{"compound": "hexagonal Mo2GaC(0001) deposited on cubic K2SiF6(110)", "method": "r²SCAN+rVV10 with HSE06 band edges", "remark": "this method failed a lab check: a barrier's change between two metals on one substrate", "electron barrier height [eV]": 2.70, "hole barrier height [eV]": 7.50}
{"compound": "tetragonal AgAlTe2(103) on orthorhombic SrIn2O4(100)", "method": "r²SCAN+rVV10", "interfacial work of separation [J/m^2]": 1.89, "shortest nearest-neighbor distance across the interface [Å]": 1.76, "interface dipole [eV]": 1.30}
{"compound": "P-4m2 AlGaAs2(100) [zincblende (110)] on F-43m AlP(110)", "method": "r²SCAN+rVV10", "remark": "not checked against measurements", "valence band discontinuity ΔE_v (positive if higher in the film) [eV]": 0.84, "conduction band discontinuity ΔE_c (positive if higher in the film) [eV]": 0.33}
{"compound": "Ge in place of Si at the interface of ScSi(010) on Si(001)", "system": "0.42×10¹⁴ per cm²", "method": "r²SCAN", "remark": "an idealized interface; this method failed its lab check", "interface segregation energy E_seg with respect to bulk Si [eV]": -0.16, "segregation energy from bulk ScSi [eV]": -0.08}